Within PBEsol+U, Ba5SrTi4O14 in Amm2 (under 1.5 GPa) is found to have a theoretical smallest direct gap of 2.246 eV.
Zr2Pt2S7Se in Cm (under 4 GPa) was studied in MS0, where its theoretical smallest direct gap equals 1.213 eV.
CdHg2S2Se in R3m was studied in HSE06, where its theoretical smallest direct gap equals 0.671 eV.
Ba3In2O6 in I4/mmm ((001)-plane biaxial strain: -1.6%) was studied in HSE06, where its theoretical smallest direct gap equals 3.042 eV and its optical transition energy (median) equals 9.541 eV.